Calculated properties

We ran r2SCAN meta-GGA on La3Ga5NbO14 (C2) and found that its electron effective mass along a direction 2° from [001] is 0.55 m_e, its m_e*[010] is 1.1 m_e and its effective electron mass at 2° to the a* axis is 1.2 m_e.
We ran r2SCAN meta-GGA on La2Ru12P7 (P-6) and found that its n(La 5d) per atom summed over filled states is 2.3, its DOS-weighted average of E − E_F over occupied La 5d states is -2.94 eV, its n(La 4f) per atom summed over filled states is 0.2, its DOS-weighted average of E − E_F over occupied La 4f states is -1.89 eV, its n(Ru 4d) per atom summed over filled states is 7.3 and its DOS-weighted average of E − E_F over occupied Ru 4d states is -2.71 eV.
When Na2NpS3 (C2/m) is calculated with HSE06 hybrid DFT, the theoretical E_gap is 2.59 eV.
We ran r2SCAN+rVV10 on Tl3PaV2Te6 (C2/m) and found that its m_e* is 34.00 m_e.